Calculated properties

At the BEEF-vdW level, WC (P2$_{1}$3) shows a density of states within about 0.2 eV of the Fermi level of 0.479 states/eV per atom and an energy relative to the P4/nmm structure of 504.5 meV/atom.
According to TM, Pu$_{4}$As$_{3}$P (Pm-3m) has a density of states within about 0.2 eV of the Fermi level of 3.291 states/eV per atom, a spin polarisation near the Fermi level of 98.12 % and a largest spin moment on one atom of 4.915 μB.
At the optB88-vdW level, Co$_{2}$Cu$_{2}$Al$_{3}$ (I4mm) shows a density of states within about 0.2 eV of the Fermi level of 0.452 states/eV per atom, a spin polarisation near the Fermi level of 5.84 % and a largest spin moment on one atom of 0.462 μB.
At the PBEsol level, TiCo$_{4}$Al$_{3}$ (I4/mmm) (12 GPa) shows a density of states within about 0.2 eV of the Fermi level of 0.722 states/eV per atom, a spin polarisation near the Fermi level of 16.85 % and a largest spin moment on one atom of 0.114 μB.
According to LDA, Cr2PdTe6 (P-31m) (at 2 GPa) has a density of states within about 0.2 eV of the Fermi level of 0.437 states/eV per atom, a spin polarisation near the Fermi level of 39.29 % and a largest spin moment on one atom of 2.558 μB.
At the HSE06 level, Nb2Ru3Mo4 (P-3m1) shows a density of states within about 0.2 eV of the Fermi level of 0.661 states/eV per atom.
According to r2SCAN+rVV10, Zn$_{2}$SnMg$_{2}$Se$_{5}$ (I4mm) has a density of states within about 0.2 eV of the Fermi level of 0.151 states/eV per atom.
At the PBEsol level, Hf$_{2}$W$_{7}$ (P-3m1) ((0001) plane strained biaxially by -3%) shows a density of states within about 0.2 eV of the Fermi level of 0.544 states/eV per atom, an energy relative to the unstrained cell of 36.54 meV/atom and a mean in-plane stress, positive in tension of -11.75 GPa.
At the r2SCAN level, BaBiS3 (Pm-3m) shows a density of states within about 0.2 eV of the Fermi level of 0.490 states/eV per atom, a shear modulus (Hill average) of 28.32 GPa, a Young's modulus (Hill average) of 71.83 GPa, an elastic constant C11 of 110.9 GPa, an elastic constant C12 of 22.00 GPa and an elastic constant C44 of 20.78 GPa.
According to r2SCAN+rVV10, 1T-PtSe$_{2}$ (under +5.4% shear between [1-100] and [11-20]) has a density of states within about 0.2 eV of the Fermi level of 0.146 states/eV per atom, an energy relative to the unstrained cell of 11.74 meV/atom and a shear stress of 3.249 GPa.
According to PBEsol, MnPtCo3Ni3 (Amm2) (+1.5% biaxial strain in the (010) plane) has a density of states within about 0.2 eV of the Fermi level of 1.151 states/eV per atom, a spin polarisation near the Fermi level of -33.23 %, a largest spin moment on one atom of 2.961 μB, an energy relative to the unstrained cell of 2.731 meV/atom and a mean in-plane stress, positive in tension of 2.859 GPa.
According to SCAN+rVV10, FeRhPd (P4/nmm) has a density of states within about 0.2 eV of the Fermi level of 0.880 states/eV per atom, a spin polarisation near the Fermi level of -16.57 % and a largest spin moment on one atom of 3.207 μB.